DFT results

PBEsol predicts that Sc2S3 (Fddd, No. 70) (-1.6% uniaxial strain parallel to [001]) has a volume per atom of 20 Å3/atom.
r2SCAN gives Y2Ni3AlGe4 (P-4m2, No. 115) a volume per atom of 16 Å3/atom.